DFT results

At the r²SCAN level, Sr$_{2}$Pd$_{5}$Si$_{4}$ (Cmce) shows a plasma frequency of 2.89 eV, a rms Fermi velocity of 4.10 ×10⁵ m/s, a resistivity times mean free path of 25.6 ×10⁻¹⁶ Ω m², a lowest plasma frequency of 2.33 eV, a highest plasma frequency of 3.69 eV and a resistivity times mean free path along best axis of 17.2 ×10⁻¹⁶ Ω m².
At the r²SCAN level, YZrNi2P2 (P63/mmc) shows a plasma frequency of 3.10 eV, a rms Fermi velocity of 4.64 ×10⁵ m/s, a resistivity times mean free path of 25.4 ×10⁻¹⁶ Ω m², a lowest plasma frequency of 2.49 eV, a highest plasma frequency of 3.37 eV and a resistivity times mean free path along best axis of 22.0 ×10⁻¹⁶ Ω m².